B3LYP-D4/C-PCM gives the second reaction intermediate (IM2) in the aqueous-phase Hf–O scission of the HfO₂ model cluster Hf(OH)₃-OHf(OH)₃ by HF (no further explicit waters, etchant at 1 mol/L, a path on which the metal first binds the new group; at this point: with the bond whole and a new group other than water on the metal) a Hf-O distance (bond to the leaving group) of 2.237 Å, a Hf-F distance (new bond) of 1.998 Å and an angle between the new bond and the bond to the leaving group of 179 degrees.

LAK with a full core hole on r2SCAN geometries gives a hydroxyl's O at interstitial H (charge +1) in amorphous In-Zn oxide (In:Zn = 1:1) (remark: such values missed their lab check; a learned potential made the glass; some sites aren't minima in HSE06; some sites include a lasting rearrangement of the glass) a shift of the centroid of the O K-edge absorption (relative to the same atom without the defect, mean over 28 sites) of 1.06 eV, a shift of the centroid of the O K-edge absorption (relative to the same atom without the defect, lowest of 28 sites) of 0.74 eV, a shift of the centroid of the O K-edge absorption (relative to the same atom without the defect, highest of 28 sites) of 1.67 eV, a scatter (1σ) of the shift of the centroid of the O K-edge absorption (over 28 sites) of 0.24 eV, a shift of the centroid of the O K-edge absorption (relative to the same atom without the defect, mean over the 9 sites where it's bonded to 2 In and 1 Zn) of 1.06 eV and a shift of the centroid of the O K-edge absorption (relative to the same atom without the defect, mean over the 8 sites where it's bonded to 3 In) of 1.19 eV.

PBEsol ΔSCF on r2SCAN+rVV10 geometries gives a Zn atom (bonded to 2 C, and to N of the surface) of intact adsorbed ZnEt2 on Si₃N₄(101̄0) (β phase, NH₂: 4.5 nm⁻², NH: 4.5 nm⁻²) (coverage = 0.76/nm2) (remark: not checked against measurements) a core-level Zn 2p3/2 binding-energy shift (relative to Zn bonded to 2 C in gaseous ZnEt2) of -2.78 eV.

HSE06 on r2SCAN geometries gives an In atom (bonded to 6 O; 3.84 Å from the defect) at an O vacancy (charge +2; the missing O was bonded to 1 In and 2 Ga; nearest metals In at 2.2 Å, Ga at 2.4 Å, Ga at 3.2 Å, In at 3.7 Å and Ga at 3.8 Å) in amorphous mixed oxide of indium, gallium and zinc in the atomic proportions 3:2:1 (remark: such values missed their lab check, which had only other elements; a learned potential made the glass) a quadrupole coupling C_Q of ¹¹⁵In of -145 MHz.

r²SCAN gives a P(Si)-Hᵢ pair in low quartz (silicon(IV) oxide) (overall spin moment 1 μB when the defect charge is +1, 0 μB when it is 0, metastable arrangement when it is +1) (remark: one charge is never the lowest (negative U); such energies were too low in their lab check) a vertical emission energy if radiative (electron capture at charge +1) of 1.08 eV and a vertical photoionization energy (hole release from charge +1) of 5.53 eV.

ωB97M-V/C-PCM//B3LYP-D4 predicts that the attack of water on Si(OH)₃-OSn(OH)₃ (a cluster representing tin silicate) that breaks the Si–O bond in aqueous solution (associative route in pure H₂O, 3 explicit waters in addition to the reactants) (remark: this method missed its lab check; the metal has fewer neighbors than in many solids, so may react far more easily than its film; the metal may hold too few waters; forms with a further bridge, which can be much lower, were left out) has a Gibbs energy barrier at 25 °C (largest rise from the reactants or any minimum reached first) of 64.2 kJ/mol and a log10 of the Eyring rate per bond in s⁻¹ (25 °C, in pure water) of 1.5.

r2SCAN+rVV10 predicts that GaN (wurtzite), Fe content 4.17% of cation sites (fully relaxed Ga₄₆Fe₂N₄₈ supercell, one special quasi-random structure) (remark: not checked against measurements) has a longitudinal sound speed along c at open circuit of 8.12 km/s.

ωB97M-V/C-PCM//B3LYP-D4 gives F⁻-induced Si–O scission of Si(OH)₃-OSi(NH₂)₃ (SiON cluster model) in water (3 additional explicit H₂O, etchant at 1 mol L⁻¹, associative reaction path) (remark: this method missed its lab check; the change with temperature is unreliable) a log10 of the Eyring rate per bond in s⁻¹ (80 °C, 1 mol/L of etchant) of 2.3.

r²SCAN gives an Al(Si)-Al(Si) pair in diamond cubic elemental silicon (Fd3̄m) (total magnetic moment 0 μB for q = 0 and 1 μB for q = -1) (remark: such values missed their lab check) an emission width at 0 K (electron capture at charge 0) of 0.18 eV.

HSE predicts that As on Ge's site next to As on Ge's site in rutile GeO2 (P42/mnm) (charge +1, spin 1/2, about C2v symmetry, nucleus: As with 6 O at 1.81 to 1.87 Å, part of the defect, 2.95 Å from the atom with the most spin) (remark: this charge is never the stable one; the isotropic part lacks core polarization; in a test radical the isotropic part was over 25% off the all-electron value) has an isotropic ⁷⁵As hyperfine coupling a of 370 MHz and an axial ⁷⁵As hyperfine coupling b (A∥ = a + 2b) of 0.59 MHz.

optB86b-vdW on r2SCAN geometries predicts that the Inᵢ defect in rhodium monosilicide (Pnma) (remark: not checked against measurements; it pushes an atom of Si off its site) has a solution energy (against bulk In) of 3.66 eV.

r2SCAN+rVV10//rev-vdW-DF2 predicts that the reaction Co(tmeda)Cl2* + H* → Co(tmeda)Cl* + HCl* on Si-terminated CoSi2(111) (tmeda: tetramethylethylenediamine) (remark: this method puts whole depositions too far uphill) has a reaction energy (each species adsorbed separately) of 1.27 eV.